{"compound": "hexagonal KSr2AsI2", "space_group": "P-6m2, no. 187", "system": "(11-20) facet, 6.7 Å thick film", "method": "PBEsol+D3(BJ)", "ionization potential [eV]": 2.07}